Computed values

Pd<sub>6</sub>ThPr (space group Fm-3m)
functional: r2SCAN
remark: 4f moments left out
net magnetic moment: 0.00 μB/atom

AgCsCl<sub>4</sub> (space group C2/c)
functional: AMSET without the carriers' screening of phonons (r2SCAN's bands fitted to HSE06's, with spin-orbit coupling)
share of polar phonons in the pure crystal's scattering of electrons at 900 K: 96 %
ratio of the best axis's peak power factor with electrons at 900 K by AMSET to the worst axis's at that doping: 5.7
peak power factor with electrons at 900 K by AMSET along the best axis: 1.5 μW/(cm K²)
conductivity with 10¹⁹ electrons per cm³ at 900 K by AMSET: 0.00 S/cm
mobility with 10¹⁹ electrons per cm³ at 900 K by AMSET: 0.0 cm²/(V s)